DFT results

Formula & System & Theory & Remark & Result \\
\hline
a-InGaZnO (In:Ga:Zn = 1:3:2) & O atom (bonded to 3 Ga; 3.21 Å from the defect) at an O vacancy with one H 2.5 Å away (charge -1; as H on metal; the missing O was bonded to 2 In, 1 Ga and 1 Zn; the metals nearest to the vacant site are In at 1.8 Å, In at 1.9 Å, Ga at 2.3 Å, Zn at 2.5 Å and Zn at 3.7 Å) & r2SCAN meta-GGA & such values missed their lab check; a learned potential made the glass; metals trap two of the electrons, and in HSE06 such forms are almost never as stable as charge +1 & nuclear quadrupole coupling constant C_Q of ¹⁷O 5.39 MHz; EFG tensor asymmetry 0.12 \\
amorphous In-Zn oxide (In:Zn = 2:1) & O atom (bonded to 1 In and 3 Zn; to 2 In and 2 Zn without the defect; 2.82 Å from the defect) at an O vacancy (charge 0; the missing O was bonded to 1 In and 2 Zn; nearest metals Zn at 1.7 Å, In at 1.8 Å, Zn at 2.4 Å, In at 3.5 Å and In at 3.5 Å) & HSE06 on r2SCAN geometries & such values missed their lab check; a learned potential made the glass; includes a lasting rearrangement of the glass & nuclear quadrupole coupling constant C_Q of ¹⁷O 3.52 MHz \\
a-InZnO (In:Zn = 1:3) & O atom (bonded to 1 In and 3 Zn at 1.91 to 2.13 Å), defect-free, quenched sample 6 & HSE06 on r2SCAN geometries & such values missed their lab check; a learned potential made the glass & nuclear quadrupole coupling constant C_Q of ¹⁷O 1.81 MHz \\
a-InGaZnO (In:Ga:Zn = 2:1:2) & O atom (bonded to 2 In, 1 Ga and 1 Zn; 2.84 Å from the defect) at an O vacancy with one H 3.5 Å away (charge -1; as H on metal; the missing O was bonded to 2 In and 1 Zn; the metals nearest to the vacant site are In at 1.6 Å, Zn at 1.7 Å, Zn at 1.8 Å, In at 3.6 Å and Zn at 4.0 Å) & HSE06 on r2SCAN geometries & such values missed their lab check; a learned potential made the glass; metals trap two of the electrons, and in HSE06 such forms are almost never as stable as charge +1; the sign means little, as η is near 1 & nuclear quadrupole coupling constant C_Q of ¹⁷O -2.17 MHz \\
reduced-density amorphous InGaZnO4 (ρ = 5.53 g cm⁻³) & O atom (bonded to 1 Ga and 2 Zn; 2.27 Å from the defect) at an O vacancy with one H 4.3 Å away (charge +1; as H on metal; the missing O was bonded to 3 Ga and 1 Zn; the metals nearest to the vacant site are Ga at 2.1 Å, Zn at 2.2 Å, Ga at 2.4 Å, Ga at 2.5 Å and Ga at 3.1 Å) & HSE06 on r2SCAN geometries & such values missed their lab check; a learned potential made the glass; the structure isn't a minimum in HSE06 & nuclear quadrupole coupling constant C_Q of ¹⁷O 4.89 MHz \\
amorphous Ga-Zn oxide (Ga:Zn = 2:1) & O atom (bonded to 2 Ga and 1 Zn at 1.85 to 2.00 Å) (the higher in coupling of 2 such), defect-free, quenched sample 8 & r2SCAN meta-GGA & such values missed their lab check; a learned potential made the glass & nuclear quadrupole coupling constant C_Q of ¹⁷O 5.92 MHz; EFG tensor asymmetry 0.24 \\
amorphous Ga2O3 (a-Ga2O3) & O atom (bonded to 4 Ga; 3.01 Å from the defect) at interstitial H (charge +1; as a hydroxyl; nearest metals Ga at 2.5 Å, Ga at 2.5 Å, Ga at 2.6 Å, Ga at 2.8 Å and Ga at 2.8 Å) & LAK on r2SCAN geometries & such values missed their lab check; a learned potential made the glass; the sign means little, as η is near 1 & nuclear quadrupole coupling constant C_Q of ¹⁷O 2.30 MHz \\
a-InGaZnO (In:Ga:Zn = 3:1:1) & O atom (bonded to 2 In and 2 Ga; 3.66 Å from the defect) at an O vacancy with one H 3.6 Å away (charge -1; as H on metal; the missing O was bonded to 3 In; the metals nearest to the vacant site are Ga at 1.7 Å, In at 1.7 Å, In at 2.3 Å, In at 3.1 Å and In at 3.1 Å) & LAK on r2SCAN geometries & such values missed their lab check; a learned potential made the glass; it may ionize in a larger cell; metals trap two of the electrons, and in HSE06 such forms are almost never as stable as charge +1 & nuclear quadrupole coupling constant C_Q of ¹⁷O -2.99 MHz \\
a-InGaO (In:Ga = 1:5) & O atom (bonded to 1 In and 3 Ga; 2.81 Å from the defect) at an O vacancy with one H 2.2 Å away (charge -1; as H on metal; the missing O was bonded to 3 Ga; the metals nearest to the vacant site are Ga at 1.5 Å, Ga at 1.6 Å, Ga at 2.2 Å, In at 3.2 Å and Ga at 3.4 Å) & HSE06 on r2SCAN geometries & such values missed their lab check; a learned potential made the glass; metals trap two of the electrons, and in HSE06 such forms are almost never as stable as charge +1 & nuclear quadrupole coupling constant C_Q of ¹⁷O -0.86 MHz \\
a-GaZnO (Ga:Zn = 5:1) & O atom (bonded to 3 Ga; 2.52 Å from the defect) at an O vacancy (charge +2; the missing O was bonded to 3 Ga; nearest metals Ga at 2.0 Å, Ga at 2.1 Å, Ga at 2.7 Å, Ga at 2.9 Å and Ga at 3.3 Å) & HSE06 on r2SCAN geometries & such values missed their lab check; a learned potential made the glass; includes a lasting rearrangement of the glass & nuclear quadrupole coupling constant C_Q of ¹⁷O 5.51 MHz \\
amorphous In-Ga-Zn oxide (In:Ga:Zn = 1:2:1) & O atom (bonded to 2 Ga and 1 Zn; 2.94 Å from the defect) at an O vacancy (charge +2; the missing O was bonded to 2 In, 1 Ga and 1 Zn; nearest metals In at 2.3 Å, In at 2.5 Å, Ga at 2.5 Å, Zn at 2.5 Å and In at 3.3 Å) & r2SCAN meta-GGA & such values missed their lab check; a learned potential made the glass & nuclear quadrupole coupling constant C_Q of ¹⁷O 6.31 MHz; EFG tensor asymmetry 0.26 \\
a-GaZnO (Ga:Zn = 1:2) & O atom (bonded to 1 Ga and 3 Zn; to 1 Ga and 2 Zn without the defect; 3.33 Å from the defect) at an O vacancy holding one H (charge -1; as H on metal; the missing O was bonded to 1 Ga and 2 Zn; nearest metals Zn at 1.5 Å, Ga at 1.6 Å, Zn at 1.9 Å, Ga at 3.2 Å and Zn at 3.2 Å) & LAK on r2SCAN geometries & such values missed their lab check; a learned potential made the glass; metals trap two of the electrons, and in HSE06 such forms are almost never as stable as charge +1 & nuclear quadrupole coupling constant C_Q of ¹⁷O 2.83 MHz \\
a-InGaZnO (In:Ga:Zn = 1:1:4) & O atom (of a hydroxyl; neighbours Zn at 1.93 Å (which has 4 O), In at 2.22 Å (7 O); H at 0.965 Å; 0.97 Å from the defect) at interstitial H (charge -1; as a hydroxyl; nearest metals Zn at 2.5 Å, In at 2.6 Å, Zn at 2.9 Å, In at 2.9 Å and Zn at 3.4 Å) & r2SCAN meta-GGA & such values missed their lab check; a learned potential made the glass; metals trap two of the electrons, and in HSE06 such forms are almost never as stable as charge +1; includes a lasting rearrangement of the glass; the sign means little, as η is near 1 & nuclear quadrupole coupling constant C_Q of ¹⁷O -7.30 MHz; EFG tensor asymmetry 0.95 \\
a-InGaO (In:Ga = 3:1) & O atom (bonded to 2 In and 1 Ga; 3.73 Å from the defect) at two interstitial H from a split H2 (charge 0; as one H on metal and a hydroxyl; the metals nearest to either H are In at 1.9 Å, In at 2.4 Å, Ga at 2.4 Å, In at 2.5 Å and In at 2.9 Å) & r2SCAN meta-GGA & such values missed their lab check; a learned potential made the glass & nuclear quadrupole coupling constant C_Q of ¹⁷O 4.47 MHz; EFG tensor asymmetry 0.34 \\
a-InGaZnO (In:Ga:Zn = 2:3:1) & O atom (bonded to 2 In, 1 Ga and 1 Zn at 1.87 to 2.30 Å), defect-free, quenched sample 5 & r2SCAN meta-GGA & such values missed their lab check; a learned potential made the glass & nuclear quadrupole coupling constant C_Q of ¹⁷O -2.11 MHz; EFG tensor asymmetry 0.59 \\
a-GaZnO (Ga:Zn = 1:5) & O atom (bonded to 1 Ga and 3 Zn at 1.86 to 2.16 Å), defect-free, quenched sample 6 & HSE06 on r2SCAN geometries & such values missed their lab check; a learned potential made the glass & nuclear quadrupole coupling constant C_Q of ¹⁷O 2.74 MHz \\
amorphous In-Ga-Zn oxide (In:Ga:Zn = 1:3:6) & O atom (bonded to 1 Ga and 3 Zn; to 1 Ga and 2 Zn without the defect; 3.46 Å from the defect) at interstitial H (charge -1; as a hydroxyl; nearest metals Zn at 2.4 Å, Zn at 2.4 Å, Ga at 2.6 Å, In at 2.7 Å and Ga at 3.0 Å) & HSE06 on r2SCAN geometries & such values missed their lab check; a learned potential made the glass; metals trap two of the electrons, and in HSE06 such forms are almost never as stable as charge +1; includes a lasting rearrangement of the glass; the sign means little, as η is near 1 & nuclear quadrupole coupling constant C_Q of ¹⁷O -2.54 MHz \\
a-InZnO (In:Zn = 1:1) & O atom (neighbours Zn at 1.91 Å (which has 4 O), Zn at 1.99 Å (4 O), In at 2.09 Å (5 O), Zn at 2.13 Å (6 O); 3.18 Å from the defect) at an O vacancy holding one H (charge +1; as H on metal; the missing O was bonded to 1 In and 3 Zn; nearest metals Zn at 2.0 Å, In at 2.2 Å, Zn at 2.3 Å, In at 3.0 Å and Zn at 3.1 Å) & r2SCAN meta-GGA & such values missed their lab check; a learned potential made the glass; includes a lasting rearrangement of the glass; the sign means little, as η is near 1 & nuclear quadrupole coupling constant C_Q of ¹⁷O 1.67 MHz; EFG tensor asymmetry 0.89 \\
amorphous In-Ga oxide (In:Ga = 2:1) & O atom (bonded to 3 In; 3.07 Å from the defect) at an O vacancy holding one H (charge -1; as H on metal; the missing O was bonded to 2 In and 1 Ga; nearest metals In at 1.6 Å, Ga at 1.8 Å, In at 2.2 Å, In at 3.5 Å and In at 3.5 Å) & LAK on r2SCAN geometries & such values missed their lab check; a learned potential made the glass; it may ionize in a larger cell; metals trap two of the electrons, and in HSE06 such forms are almost never as stable as charge +1 & nuclear quadrupole coupling constant C_Q of ¹⁷O 2.56 MHz \\
a-InGaZnO (In:Ga:Zn = 1:1:2) & O atom (bonded to 3 In and 1 Zn; 3.48 Å from the defect) at an O vacancy holding one H (charge -1; as H on metal; the missing O was bonded to 1 In, 1 Ga and 2 Zn; nearest metals In at 2.0 Å, Zn at 2.0 Å, Zn at 2.1 Å, Ga at 2.2 Å and Zn at 3.4 Å) & HSE06 on r2SCAN geometries & such values missed their lab check; a learned potential made the glass; metals trap two of the electrons, and in HSE06 such forms are almost never as stable as charge +1 & nuclear quadrupole coupling constant C_Q of ¹⁷O 1.29 MHz \\
a-InGaZnO (In:Ga:Zn = 5:1:6) & O atom (bonded to 4 Zn; 3.91 Å from the defect) at interstitial H (charge -1; as H on metal; nearest metals Zn at 1.7 Å, In at 1.9 Å, Zn at 2.2 Å, Zn at 3.3 Å and In at 3.5 Å) & HSE06 on r2SCAN geometries & such values missed their lab check; a learned potential made the glass; usually not the lowest form at this charge & nuclear quadrupole coupling constant C_Q of ¹⁷O 2.47 MHz \\
amorphous In2O3 (a-In2O3) & O atom (bonded to 3 In at 2.06 to 2.17 Å), defect-free, quenched sample 6 & HSE06 on r2SCAN geometries & such values missed their lab check; a learned potential made the glass & nuclear quadrupole coupling constant C_Q of ¹⁷O 5.04 MHz \\
a-InGaZnO (In:Ga:Zn = 1:4:1) & O atom (bonded to 3 Ga; 2.67 Å from the defect) at an O vacancy holding two H (charge +2; as one H on metal and a hydroxyl; the missing O was bonded to 2 Ga and 1 Zn; nearest metals Ga at 1.8 Å, Ga at 1.9 Å, Zn at 2.6 Å, Ga at 2.9 Å and Ga at 3.7 Å) & r2SCAN meta-GGA & such values missed their lab check; a learned potential made the glass & nuclear quadrupole coupling constant C_Q of ¹⁷O 5.92 MHz; EFG tensor asymmetry 0.26 \\
a-InGaO (In:Ga = 1:1) & O atom (bonded to 1 In and 2 Ga; 2.66 Å from the defect) at an O vacancy (charge 0; the missing O was bonded to 2 In and 2 Ga; nearest metals Ga at 1.3 Å, In at 1.9 Å, In at 2.2 Å, Ga at 2.6 Å and Ga at 3.6 Å) & HSE06 on r2SCAN geometries & such values missed their lab check; a learned potential made the glass & nuclear quadrupole coupling constant C_Q of ¹⁷O 5.73 MHz \\
amorphous In-Ga oxide (In:Ga = 1:2) & O atom (bonded to 4 Ga; 3.65 Å from the defect) at interstitial H (charge -1; as a hydroxyl; nearest metals Ga at 2.5 Å, Ga at 2.6 Å, In at 2.9 Å, In at 3.1 Å and Ga at 3.3 Å) & HSE06 on r2SCAN geometries & such values missed their lab check; a learned potential made the glass; it may ionize in a larger cell; metals trap two of the electrons, and in HSE06 such forms are almost never as stable as charge +1 & nuclear quadrupole coupling constant C_Q of ¹⁷O 3.24 MHz \\
a-InGaZnO (In:Ga:Zn = 3:2:1) & O atom (bonded to 1 Ga and 2 Zn; to 1 In, 1 Ga and 2 Zn without the defect; 2.71 Å from the defect) at interstitial H (charge -1; as H on metal; nearest metals In at 1.8 Å, Zn at 2.1 Å, Ga at 2.7 Å, Zn at 3.1 Å and Ga at 3.5 Å) & r2SCAN meta-GGA & such values missed their lab check; a learned potential made the glass; usually not the lowest form at this charge & nuclear quadrupole coupling constant C_Q of ¹⁷O 4.77 MHz; EFG tensor asymmetry 0.55 \\
a-InZnO (In:Zn = 5:1) & O atom (bonded to 3 In and 1 Zn; to 2 In and 1 Zn without the defect; 3.33 Å from the defect) at interstitial H (charge -1; as a hydroxyl; nearest metals In at 2.4 Å, Zn at 2.5 Å, In at 2.7 Å, In at 2.9 Å and In at 2.9 Å) & LAK on r2SCAN geometries & such values missed their lab check; a learned potential made the glass; it may ionize in a larger cell; metals trap two of the electrons, and in HSE06 such forms are almost never as stable as charge +1 & nuclear quadrupole coupling constant C_Q of ¹⁷O -1.27 MHz \\
amorphous In-Ga-Zn oxide (In:Ga:Zn = 4:1:1) & O atom (bonded to 3 In and 1 Zn; 3.58 Å from the defect) at interstitial H (charge +1; as a hydroxyl; nearest metals In at 2.5 Å, In at 2.6 Å, In at 2.6 Å, In at 2.7 Å and Ga at 2.8 Å) & LAK on r2SCAN geometries & such values missed their lab check; a learned potential made the glass & nuclear quadrupole coupling constant C_Q of ¹⁷O -1.79 MHz \\
a-InGaZnO (In:Ga:Zn = 2:1:3) & O atom (bonded to 2 In and 1 Ga; to 2 In, 1 Ga and 1 Zn without the defect; 2.80 Å from the defect) at interstitial H (charge -1; as a hydroxyl; nearest metals Zn at 2.5 Å, Ga at 2.7 Å, Zn at 2.7 Å, In at 2.9 Å and In at 2.9 Å) & HSE06 on r2SCAN geometries & such values missed their lab check; a learned potential made the glass; it may ionize in a larger cell; metals trap two of the electrons, and in HSE06 such forms are almost never as stable as charge +1; includes a lasting rearrangement of the glass & nuclear quadrupole coupling constant C_Q of ¹⁷O 5.28 MHz \\
a-InGaZnO (In:Ga:Zn = 10:1:1) & O atom (bonded to 4 In at 2.12 to 2.27 Å) (the higher in coupling of 2 such), defect-free, quenched sample 7 & r2SCAN meta-GGA & such values missed their lab check; a learned potential made the glass & nuclear quadrupole coupling constant C_Q of ¹⁷O -2.08 MHz; EFG tensor asymmetry 0.71 \\
a-InZnO (In:Zn = 1:2) & O atom (bonded to 2 In and 2 Zn at 1.96 to 2.21 Å), defect-free, quenched sample 3 & HSE06 on r2SCAN geometries & such values missed their lab check; a learned potential made the glass & nuclear quadrupole coupling constant C_Q of ¹⁷O 2.10 MHz \\